Calculated properties

[DFT (r2SCAN)] AsPtY (F4̄3m): magnetic moment per atom = 0.00 μB per atom
[DFT (PBE)] MgSO4 (F-43m): magnetic moment per atom = 0.00 μB per atom
[DFT (PBE)] Ca₅Sn₃Sr (Cccm): magnetic moment per atom = 0.00 μB per atom
[DFT (r2SCAN)] HfTaCo4 (F-43m): magnetic moment per atom = 0.80 μB per atom
[DFT (r2SCAN)] Cs₃CuO₃ (P1̄): magnetic moment per atom = 0.00 μB per atom
[DFT (r2SCAN)] BaO₆SnTe (P312): magnetic moment per atom = 0.00 μB per atom
[DFT (r2SCAN)] CoIn (P6/mmm): magnetic moment per atom = 0.80 μB per atom
[DFT (PBE)] MgS₄SiSr (Ama2): magnetic moment per atom = 0.00 μB per atom